At the DFT-HSE06 level, a Ge–S defect pair (Ge_Si–S_O) in alpha-quartz SiO₂ (space group P3₂21) (remark: Ge_Si–S_O(+3) may not be converged; the host may rearrange around Ge_Si–S_O(+3)) shows a defect magnetic moment μ in the q = +3 state of 1 μ_B.

At the r2SCAN+rVV10 with HSE06 band edges level, F on Se's site in Ge4Se9 (space group Pca21) (site 4a at 0.15 0.34 0.48, in the growth that favours it most) shows a formation energy in the +1 charge state with the Fermi level at the valence band maximum of 0.40 eV, a formation energy in the 0 charge state with the Fermi level at the valence band maximum of 1.37 eV and a formation energy in the -1 charge state with the Fermi level at the valence band maximum of 2.41 eV.